Calculated properties

compound  space group  system  experimental value  functional  remark  result
ordered Hf0.6Ti0.4N  I4/mmm  Sn_Hf (site 2 of 2), 1 of 15 replaced  -  DFT (PBEsol)  -  electronic DOS in a window of about ±0.4 eV centered on the Fermi energy 0.382 states/eV per atom
BiAg14Au  Amm2  -  -  r²SCAN+SOC  -  electronic DOS in a window of about ±0.4 eV centered on the Fermi energy 0.284 states/eV per atom
YbCuPbSe3  Cmcm  -  -  HISS  -  electronic DOS in a window of about ±0.4 eV centered on the Fermi energy 0.575 states/eV per atom
Pd3Ta2  I4/mmm  -  -  DFT (PBEsol)  -  electronic DOS in a window of about ±0.4 eV centered on the Fermi energy 0.676 states/eV per atom
AlB2-type MnB2  -  -  ordered moment 2.6 μB (for Mn, 77 K)  r2SCAN meta-GGA  -  electronic DOS in a window of about ±0.4 eV centered on the Fermi energy 0.147 states/eV per atom; maximum atom-resolved spin moment 2.998 Bohr magnetons
InSc4N3  P6_3/mmc  neutral Sc_In, simulation box of 48 atoms  -  r2SCAN meta-GGA  -  electronic DOS in a window of about ±0.4 eV centered on the Fermi energy 0.358 states/eV per atom
A15 PdV3  -  Ag_Pd, 1 of 8 replaced  -  r2SCAN meta-GGA  -  electronic DOS in a window of about ±0.4 eV centered on the Fermi energy 1.270 states/eV per atom
ZnLa2N2  I4/mmm  C_N, 1 of 10 replaced  -  SOGGA  doubtful: the cells may differ in a second way, such as a distortion that only some of them made, so their differences needn't come from the stated change  electronic DOS in a window of about ±0.4 eV centered on the Fermi energy 0.301 states/eV per atom